With rev-vdW-DF2, we obtain for an ordered monolayer of the carboxylic acid C13H10O2 (R-COOH → RCOO* + ½ H2, R = biphenyl-4-yl) on clean Co(0001) (3.17 × 10¹⁴ molecules/cm², 1 per cell) (remark: this kind of calculation missed its lab check; such tilts were far too large) an angle between the chain axis and the surface normal of 46 °.

Calculations on the short-circuited Ru(0001)/Pca2_1-ZrO₂(111)/Ru(0001) heterostructure (6 cation planes thick, hcp Ru strained to fit the film, abrupt single-domain model, polarization counted from cubic fluorite, with 1/2 O added for each outermost cation at its top interface, polarized toward the top interface) with r2SCAN+rVV10 (remark: not checked against measurements) yield an n-type Schottky barrier shift at the top interface with respect to the stoichiometric case of 0.36 eV.

With r²SCAN, we obtain for Be on In's site next to Sn on In's site in zinc-blende InP [F-43m] (charge 0, Cs symmetry, local vibrational mode: the highest of 6) a KE(defect Be)/KE(mode) of 0.82, a fraction of the mode's kinetic energy on a P atom 2.26 Å from the defect's Be atom (larger fraction of 2 such atoms) of 0.08, a kinetic energy fraction of the mode localized on the smaller contributor of the 2 P neighbors at 2.26 Å from the defect Be of 0.08 and a tilt of the defect Be atom's oscillation direction away from ⟨110⟩ of 0 °.

With HSE06 on r2SCAN+rVV10 geometries, we obtain for wurtzite AlN with Mg on 16.7% of the cation sites and Hf on 16.7% of the cation sites ((0001) film at +2% biaxial strain, one quasi-random Al32Mg8Hf8N48 cell, lowest unconstrained path found for polarization reversal in 48 formula units) a computed band-gap energy (at the transition state) of 3.1 eV.

Calculations on interstitial N in BN [F-43m] (net spin 2 μB at charge +1 and 1 μB at charge 0) with DD-r2SCAN (remark: such barriers missed their lab check, and real ones can be far lower) yield a classical barrier for hole capture at charge state 0 (configuration-coordinate diagram) of 1.18 eV and an activation barrier for capture of a hole at charge 0, Marcus model of 1.00 eV.

With DD-r2SCAN, we obtain for interstitial O in rutile SnO2 [P42/mnm] (net spin 1 μB at charge +1 and 0 μB at charge 0) (remark: the carrier changes its orbital on the way; from an extrapolated curve; such barriers missed their lab check, and real ones can be far lower) a classical barrier for hole capture at charge state 0 (configuration-coordinate diagram) of 0.00 eV.

With r2SCAN+rVV10//rev-vdW-DF2, we obtain for Cl atom transfer from adsorbed AlCl₂ to the Al-terminated NiAl(100) surface, leaving AlCl* (remark: this method puts whole depositions too far uphill) a ΔE_rxn (species adsorbed separately) of -0.63 eV.

With rev-vdW-DF2, we obtain for the band of the antisymmetric deformation of CH3 bonded to Si (6 modes per cell) at the reacting site after the step S-H* + SiMe3(NMe2) → S-SiMe3* + HNMe2 on Ge(100)-(2×1), with one SH and one H on each dimer, and every SH on the same side of the row (1.3 nm² cell) (remark: not checked against measurements; the product may have lower forms) an IR intensity per cell with the field normal to the surface of 7.3 km/mol.

With B3LYP-D4/C-PCM with no outer waters, we obtain for [TiCl(OH)₄]²⁻ in aqueous solution (trigonal bipyramidal, doublet) an O–H bond length of the H with the most positive partial charge of 0.969 angstrom, a vibrational ZPE of 131.3 kJ mol⁻¹ and a Ti coordination number of 5.

Calculations on the reaction Ta(NH2)Cp2* → TaCp2* + NH2* on N-terminated ε-TaN(10-11) with rev-vdW-DF2 (remark: this method missed its lab check) yield an intrinsic activation energy of the surface step, from the adsorbed reactant of 0.48 eV.

With r²SCAN, we obtain for the (110) surface of BaSnO3 [Pm-3m] (cubic perovskite structure, 17.5 Å slab, relaxed in the 1×1 cell, a cut that shares one atomic plane's atoms between the two sides, with O outermost on both sides, for the outermost O atom) (remark: may depend on the slab's thickness) an out-of-plane displacement Δz from the bulk site (positive outward) of -0.28 angstrom, a magnitude of the lateral shift from the unrelaxed bulk position of 0.07 angstrom, a Bader effective charge Q of -1.27 e and a d_min(O-Sn) of 1.941 angstrom.

With HSE06 ΔSCF on r2SCAN+rVV10 geometries, we obtain for a Si atom (bonded to 3 C and Cl) of intact adsorbed SiMe3Cl on bare Si0.5Ge0.5(100), with buckled dimers (p(2×2)) (coverage 0.82 per nm²) (remark: not checked against measurements; one random arrangement of the alloy; at best metastable, as a reacted form is lower) a ΔBE(Si 2p3/2) vs. Si bonded to 3 C and 1 Cl in Me3SiCl(g) of -0.14 eV.

Calculations on an In atom (bonded to 5 O; 3.73 Å from the defect) at an O vacancy (charge 0; the missing O was bonded to 1 In and 2 Ga; nearest metals In at 1.3 Å, Ga at 1.6 Å, In at 3.5 Å, Ga at 3.5 Å and Ga at 3.5 Å) in amorphous In-Ga oxide (In:Ga = 1:1) with r²SCAN (remark: not checked against measurements; a learned potential made the glass; includes a lasting rearrangement of the glass; with the core hole its sign may differ) yield an In 1s XPS binding energy shift (initial-state approximation) referenced to the mean of all In sites in the defect-free film of 0.16 eV and an In 1s binding energy shift without final-state effects, relative to the same atom in the absence of the defect of 0.12 eV.

With HSE06-D3(BJ)//r2SCAN+rVV10, we obtain for a neutral Se atom on Ge's site in clean germanium (001) surface with a 2×1 reconstruction (1.28 nm² simulation cell) (remark: r2SCAN+rVV10 missed its lab check; its electronic state is in doubt; may include the trapping of the dopant's carrier) a segregation energy from the ninth to the third atomic layer (between the dimer rows), negative if favourable of -0.46 eV.

With r2SCAN+rVV10, we obtain for a Si atom (in SiH3; bonded to 3 H, and to As of the surface) of the adsorbed product of the step SiH3(NiPr2) → SiH3* + NiPr2* on clean InAs(110) surface (adsorbed at an areal density of 0.64/nm²) (remark: the product may have lower forms) a minimum bond distance r_min(Si–H) of 1.48 angstrom, a length of the longest silicon–hydrogen bond of 1.49 angstrom, a Si–As(surf) bond length of 2.34 angstrom and a z − z(top heavy atom of the adsorbate-free surface) of 1.2 angstrom.

With r2SCAN+rVV10, we obtain for OH on clean Au(111) (molecular adsorbate, areal density 0.86 nm⁻²) (remark: this method missed its lab check; the real surface's reconstruction is left out) an Ead (negative values indicate attraction to the surface) of -2.09 eV.